Simulation summary

HSE06-D3(BJ)//r2SCAN+rVV10 with a ωB97M-V cluster correction predicts that the reaction O-H* + O-Ta(NMe2)4* → (O)2Ta(NMe2)3* + HNMe2 (later ligand exchange; following O-H* + Ta(NMe2)5 → O-Ta(NMe2)4* + HNMe2; the grafted Ta is bonded to one O of the surface) on α-cristobalite SiO2(101) at a hydroxyl coverage of 4.9 nm⁻² (one OH per silanol Si) (lateral cell size 1.63 nm²) (remark: r2SCAN+rVV10 missed its lab check on barriers) has a ΔE‡, largest minimum-to-saddle rise of 0.34 eV, a reverse barrier from the adsorbed products of 1.26 eV and an overall Ea (max. rise from any state to a later state, incl. desorption) of 0.52 eV.